Simulation summary

Crystal, Space group, System, Functional, Remark, Result
a-InGaZnO₄ at a low density of 5.24 g/cm³, -, "In atom (bonded to 5 O at 2.07 to 2.20 Å), pristine, quenched model 7", r²SCAN, "such values missed their lab check, which had only other elements; a learned potential made the glass", quadrupole coupling C_Q of ¹¹⁵In -86 MHz; field-gradient asymmetry η 0.88
interstitial H near the interface of Si3N4 on Si(001), -, "1.0 Å into the Si from interface 1, bonded to 1 N at charge +1, bonded to 1 Si at charge -1", HSE06, one site in one model; shallow levels aren't counted, stable charge with the Fermi level at the VBM of Si 1 e; stable charge with the Fermi level at the CBM of Si -1 e
adsorbate-free Cu (100) facet, -, "C atom (bonded to 2 H, O and C) of intact adsorbed EtOH, surface concentration Γ = 0.99 nm⁻²", r2SCAN ΔSCF on r2SCAN+rVV10 geometries, -, "core-level C 1s binding energy (from the Fermi level, calibrated to one measured line) 286.64 eV"
OH-terminated amorphous Ta₂O₅ (4.7 OH nm⁻²), -, "reaction O-[C3H9Si]* + MoO2Cl2 → O-MoOCl2(O[C3H9Si])* at a full inhibitor layer of (dimethylamino)trimethylsilane (bound by SiMe3(NMe2) + H* → SiC3H9* + C2H7N; 3.9 per nm²), supercell area of 1.27 nm²", ωB97M-V//r2SCAN+rVV10, not checked against measurements; one patch of a glass that a learned potential made; the slab has a lower form, transition-state energy (relative to the separated reactants) 1.85 eV; activation barrier (from the adsorbed state) 2.29 eV; reaction energy (from the separated reactants to the adsorbed products) 0.34 eV
the reaction BO* → B* + O* on Si-terminated NbSi2(10-12), -, -, harmonic transition-state theory on RPBE//rev-vdW-DF2, -, log10 of the forward rate constant in s⁻¹ (200 °C) 6.0; log10 of the forward rate constant in s⁻¹ (300 °C) 7.2; log10 of the forward rate constant in s⁻¹ (400 °C) 8.0
RhH(CO)* dissociation to Rh(CO)* + H* at the (111) surface of rhodium, -, -, harmonic transition-state theory on rev-vdW-DF2, this method missed its lab check on barriers, "log10 of the forward rate constant in s⁻¹ (200 °C) 11.4; log10 of the forward rate constant in s⁻¹ (300 °C) 11.8; log10 of the forward rate constant in s⁻¹ (400 °C) 12.1; log10 of the backward rate constant in s⁻¹ (300 °C, per site at unit coverages) 11.5"
monoclinic HfO2, P21/c, "W on Hf's site, charge +1, spin 1/2, about C1 symmetry, nucleus: Hf with 7 O at 2.03 to 2.23 Å, 3.92 Å from the atom with the most spin", HSE06, -, net spin on the atom (in its Voronoi cell) 0.004 electrons; net d spin on the atom (in its PAW sphere) 0.004 electrons
"aqueous cleavage of the Si-C bond of Si(OH)3-C2H5 (a cluster model of a low-k film, as made or after a plasma) by water", -, "3 further explicit waters, in pure water, dissociative path", PBE0-D3(BJ)/SMD//B3LYP-D4, this method missed its lab check; the change with temperature is unreliable, "log10 of the Eyring rate per bond in s⁻¹ (80 °C, in pure water) -17.1; log10 of the Eyring rate per bond in s⁻¹ (160 °C, in pure water) -13.2"